Calculations on the hexagonal CrRu3 (0001) surface [P63/mmc] (6.3 Å thin film) with WC yield a net spin moment of 0.21 μ_B/atom. With r2SCAN meta-GGA, we obtain for triclinic RuNi4Ag3 [P1] a net spin moment of 0.56 μ_B/atom. Calculations on the monoclinic Co2Hf3Ge4 (010) surface [C2/m] (7.9 Å thin film) with HSEsol yield a net spin moment of 0.32 μ_B/atom. With HSE06 hybrid DFT, we obtain for the cubic V4CuTe8 (001) surface [F-43m] (5.4 Å thin film) a net spin moment of 0.42 μ_B/atom. Calculations on the hexagonal MoCo5 (10-10) surface [P-62m] (11.3 Å thin film) with r2SCAN+rVV10 (remark: doubtful) yield a net spin moment of 1.21 μ_B/atom. Calculations on a freestanding sheet of monoclinic Hf2Zr2VSe10 [C2/m] (2-layer) with optB88-vdW yield a net spin moment of 0.08 μ_B/atom. With HISS, we obtain for the tetragonal TaCo4Ga3 (100) surface [I4/mmm] (6.1 Å thin film) a net spin moment of 0.72 μ_B/atom. Calculations on monoclinic KLiTiCrSe4 [P2/m] with WC yield a net spin moment of 0.50 μ_B/atom. With HSE06 hybrid DFT, we obtain for tetragonal Sc3HfCu2 [P4mm] a net spin moment of 0.21 μ_B/atom. Calculations on cubic VCo [Pm-3m] with OFR2 yield a net spin moment of 0.97 μ_B/atom. Calculations on monoclinic Co2PdPtNi8 [C2/m] with HSE06 hybrid DFT yield a net spin moment of 1.02 μ_B/atom. Calculations on tetragonal KNaSmNbO5 [P4/nmm] with HSE06 hybrid DFT yield a net spin moment of 0.56 μ_B/atom. Calculations on the hexagonal Ta2VFe3 (10-10) surface [P63/mmc] (4.2 Å thin film) with GGA-PBEsol yield a net spin moment of 0.81 μ_B/atom. Calculations on the (100) surface of WFe2Ni [I-4m2] (7.2 Å film) with r2SCAN meta-GGA yield a net spin moment of 1.09 μ_B/atom. Calculations on a (100) film of Y4Al2O (about 11 Å thick (on the ordered crystal's own axes), with Er for the outermost Y) with GGA-PBEsol yield a net spin moment of 0.27 μ_B/atom. With r2SCAN meta-GGA, we obtain for a thin (100)-oriented layer of Rh2Ge (~11 Å thick, outermost Rh replaced by Co) a net spin moment of 0.25 μ_B/atom. With r2SCAN meta-GGA, we obtain for tetragonal MgMnP [P4/nmm] a net spin moment of 0.81 μ_B/atom. Calculations on a thin (10-10)-oriented layer of Hf6AgSb2 (thickness ≈ 13 Å, indices referred to the ordered cell, Ti substituted for the outermost Hf) with HSEsol yield a net spin moment of 0.32 μ_B/atom. With GGA-PBEsol, we obtain for the (101) surface of Rh5Ni4 [I4/mmm] (9.9 Å film) a net spin moment of 0.28 μ_B/atom. Calculations on monoclinic OsInO4 [P21/c] with SCAN+rVV10 yield a net spin moment of 0.35 μ_B/atom. With BEEF-vdW, we obtain for hexagonal TiPtIn [P-62m] a net spin moment of 0.15 μ_B/atom. With HSE06 hybrid DFT, we obtain for the orthorhombic EuNiSi2 (001) surface [Cmcm] (8.0 Å thin film) (remark: not the ground state) a net spin moment of 1.79 μ_B/atom. With HSE06 hybrid DFT, we obtain for a (10-10) film of Mo2Zn (about 12 Å thick ({211} on the underlying cubic axes), with Nb for the outermost Mo) a net spin moment of 0.07 μ_B/atom. Calculations on trigonal WHfTiS6 [P312] with r2SCAN meta-GGA yield a net spin moment of 0.19 μ_B/atom.